Calculated properties

The reaction O-SnMe3* + NH3 → O-SnMe2(NH2)* + CH4 (co-reactant's ligand exchange; following O-H* + SnMe4 → O-SnMe3* + CH4; the grafted Sn is bonded to one O of the surface) on (101) face of α-cristobalite (SiO2) bearing 4.9 single silanols (≡Si–OH) per square nanometre (periodic cell with a 1.63 nm² cross section) was studied in HSE06-D3(BJ)//r2SCAN+rVV10 with a CCSD(T) cluster correction (remark: r2SCAN+rVV10 missed its lab check on barriers; a higher saddle may lie on the way), where its activation barrier (from the adsorbed state) equals 1.88 eV, its transition-state energy (relative to the separated reactants) equals 1.28 eV and its reverse barrier (largest rise from a minimum to a saddle) equals 1.93 eV.

The ligand transfer F* + BBr3 → Br* + BFBr2, which hands Br to a top Zr atom (originally bonded to 6 F) on (-111) surface of β-ZrF4 (lateral cell area of 1.80 nm²) was studied in HSE06-D3(BJ)//r2SCAN+rVV10 (remark: r2SCAN+rVV10 missed its lab check on barriers), where its activation barrier (from the adsorbed state) equals 0.54 eV, its transition-state energy (relative to the separated reactants) equals -0.09 eV, its reverse barrier (from the adsorbed products) equals 0.88 eV and its overall barrier (largest rise from any state to a later one, desorption included) equals 0.54 eV.

Within HSE06-D3(BJ)//r2SCAN+rVV10, the ligand transfer F* + SiHCl(CH3)2 → Cl* + SiHF(CH3)2, which hands Cl to a top Y atom (originally bonded to 3 O and 3 F) on fluorinated bixbyite Y2O3(111) with 3.1 F/nm² (lateral cell area of 1.94 nm²) (remark: r2SCAN+rVV10 missed its lab check on barriers; the reagent may bind far more strongly at the surface's O) is found to have an activation barrier (from the adsorbed state) of 1.00 eV and an overall barrier (largest rise from any state to a later one, desorption included) of 1.00 eV.

Within RPBE//r2SCAN+rVV10, the etch step PF3(g) → F (on 1 Ga) + PF2 (on 1 P) (PF3 breaking its P-F bond) on clean (110) surface of GaP (lateral cell area of 1.25 nm²) (remark: not checked against measurements) is found to have an activation barrier (from the adsorbed state) of 0.68 eV, a transition-state energy (relative to the separated reactants) of 0.82 eV, a reverse barrier of 0.50 eV and an overall barrier (largest rise from any state to a later one) of 0.82 eV.

Within RPBE//r2SCAN+rVV10, the reaction O-H* + ZrCl4 → O-ZrCl3* + HCl (first ligand exchange) on a-InGaZnO4 at a surface coverage of 6.9 OH/nm² (periodic cell with a 1.16 nm² cross section) (remark: r2SCAN+rVV10 missed its lab check on barriers; a higher saddle may lie on the way; one patch of a glass that a learned potential made; other bonds change too) is found to have an activation barrier (from the adsorbed state) of 0.97 eV, a transition-state energy (relative to the separated reactants) of 0.01 eV, a reverse barrier (from the adsorbed products) of 0.17 eV and an overall barrier (largest rise from any state to a later one, desorption included) of 0.97 eV.

Within rev-vdW-DF2//r2SCAN+rVV10, the reaction Si-H* + Ta(NtBu)(NEt2)3 → Si-Ta(NtBu)(NEt2)2* + HNEt2 (ligand exchange on a hydrogen-ended surface) on Si(100)-(2×1), with one H on each dimer atom (1.18 nm² cell) (remark: not checked against measurements; crowded by its periodic images) is found to have an activation barrier (from the adsorbed state) of 0.74 eV, a transition-state energy (relative to the separated reactants) of -0.23 eV and a reverse barrier (from the adsorbed products) of 0.27 eV.

Within RPBE//r2SCAN+rVV10, the reaction Si-H* + SiH3(NiPr2) → Si-SiH3* + HNiPr2 (ligand exchange on a hydrogen-ended surface) on H-terminated 4H-SiC(0001) with one H per surface Si (periodic cell with a 0.98 nm² cross section) (remark: not checked against measurements; a lower path may exist; on the hexagonally stacked one of this polytype's two terraces) is found to have an activation barrier (from the adsorbed state) of 2.40 eV, a transition-state energy (relative to the separated reactants) of 2.65 eV, a reverse barrier (from the adsorbed products) of 1.97 eV and an overall barrier (largest rise from any state to a later one, desorption included) of 2.65 eV.

The ligand transfer F* + AlCl3 → Cl* + AlFCl2, which hands Cl to a top Hf atom (originally bonded to 5 F and 1 O) on non-crystalline HfO2 with 6.7 F atoms per square nanometre (lateral cell area of 1.19 nm²) was studied in rev-vdW-DF2//r2SCAN+rVV10 (remark: r2SCAN+rVV10 missed its lab check on barriers; a higher saddle may lie on the way; one patch of a glass that a learned potential made; the barrier may be largely the molecule's release from another site; the saddle may be that of another motion; the surface is metastable, as it has a lower form), where its activation barrier (from the adsorbed state) equals 0.41 eV, its transition-state energy (relative to the separated reactants) equals -1.37 eV, its reverse barrier (from the adsorbed products) equals 0.32 eV and its overall barrier (largest rise from any state to a later one, desorption included) equals 1.79 eV.

Within r2SCAN+rVV10, the etch step PF3(g) → F (on 2 Zr) + PF2 (on 1 O and 1 Zr), with the surface's Zr-O parted (PF3 breaking its P-F bond) on clean m-ZrO2(001) (lateral cell area of 1.07 nm²) (remark: not checked against measurements; the surface is metastable, as it has a lower form) is found to have an activation barrier (from the adsorbed state) of 0.04 eV, a transition-state energy (relative to the separated reactants) of -0.78 eV, a reverse barrier of 2.38 eV and an overall barrier (largest rise from any state to a later one) of 0.04 eV.

Within r2SCAN+rVV10, the reaction O-La(iPrCp)2* + H2O → O-La(iPrCp)(OH)* + iPrCpH (co-reactant's ligand exchange; following O-H* + La(iPrCp)3 → O-La(iPrCp)2* + iPrCpH; the grafted La is bonded to one O and two OH of the surface) on hydroxylated hexagonal La2O3(0001) (10.0 OH nm⁻²) (1.20 nm² slab cell) (remark: this method missed its lab check on barriers; the barrier may be largely the molecule's release from another site) is found to have an activation barrier (from the adsorbed state) of 0.79 eV, a transition-state energy (relative to the separated reactants) of -0.01 eV and a reverse barrier (from the adsorbed products) of 0.14 eV.

Within HSE06-D3(BJ)//r2SCAN+rVV10, the ligand transfer F* + GaCl3 → Cl* + GaFCl2, which hands Cl to a top In atom (originally bonded to 3 O and 3 F) on fluorinated bixbyite In2O3(111) with 3.4 F/nm² (lateral cell area of 1.78 nm²) (remark: r2SCAN+rVV10 missed its lab check on barriers; a higher saddle may lie on the way; the reagent may bind far more strongly at the surface's O) is found to have an activation barrier (from the adsorbed state) of 1.22 eV.

The reaction PH2* + H* → PH* + H2(g) (elimination from an adsorbed fragment; the group's H leaves with the other site's H) at two bonded surface atoms (Ge-PH2 and Ge-H) on otherwise H-covered Ge(110) (1.36 nm² cell) was studied in rev-vdW-DF2//r2SCAN+rVV10 (remark: not checked against measurements), where its activation barrier equals 1.73 eV and its overall barrier (largest rise from any state to a later one, desorption included) equals 1.85 eV.

Within HSE06-D3(BJ)//r2SCAN+rVV10 with a CCSD(T) cluster correction, the etch step (*N)2(*NH)Si(CH3) + HCl(g) → (*N)2(*NH)SiCl + CH4(g) (HCl replacing CH3) on β-phase Si3N4 (0001) surface functionalized with NH2 at 6.0 groups/nm² and NH at 6.0 groups/nm² (periodic slab with a lateral area of 1.50 nm²) (remark: r2SCAN+rVV10 missed its lab check on barriers; a higher saddle may lie on the way; a proton is already shared or passed in the adsorbed state; the saddle may be that of another motion) is found to have an activation barrier (from the adsorbed state) of 2.10 eV and an overall barrier (largest rise from any state to a later one, desorption included) of 2.10 eV.

The etch step *OH + *OH → *O + H2O(g) (H2O forming from OH and a neighbouring OH; once the site has reacted with 2 HBr) on bare NiO(100) (1.38 nm² cell) was studied in rev-vdW-DF2//r2SCAN+rVV10 (remark: not checked against measurements; no Hubbard U; the initial surface may have a lower form), where its activation barrier equals 0.80 eV and its reverse barrier (from the adsorbed products) equals -0.03 eV.

Within HSE06-D3(BJ)//r2SCAN+rVV10, the reaction O-H* + Si2Cl6 → O-Si(SiCl3)Cl2* + HCl (first ligand exchange; SiCl3 = trichlorosilyl) on GaN(0001):OH/H2O (3:1 over the surface Ga atoms) (1.05 nm² slab cell) (remark: r2SCAN+rVV10 missed its lab check on barriers; a more strongly bound state lies off this path; other bonds change too; the polar slab has an unscreened field) is found to have an activation barrier (from the adsorbed state) of 0.75 eV.

The reaction Si3H8(g) → SiH(SiH3)2* + H* (dissociative adsorption; SiH(SiH3)2 goes to the Ge atom and H to the Sn atom) at the two atoms of one dimer (bare Ge and bare Sn) on Ge(001)-(2×1):H surface, apart from the reacting sites (2.56 nm² slab cell) was studied in r2SCAN+rVV10 (remark: this method missed its lab check on barriers; a lower path may exist), where its activation barrier (from the adsorbed state) equals 0.77 eV, its transition-state energy (relative to the separated reactants) equals 0.16 eV, its reverse barrier equals 1.83 eV and its overall barrier (largest rise from any state to a later one) equals 0.77 eV.